First-principles data

1. wurtzite GaN in P63mc, Rh on Ga's site, charge +1, spin 1/2, about C1 symmetry, nucleus: Ga with 4 N at 1.93 to 1.97 Å, 3.19 Å from the atom with the most spin: hybrid DFT (HSE06) (remark: the isotropic part lacks core polarization) principal value of A(⁶⁹Ga) closest to zero -21.6 MHz, gallium-69 hyperfine parameter along the principal axis of second-strongest coupling -23.3 MHz, principal value of A(⁶⁹Ga) with the greatest magnitude -25.3 MHz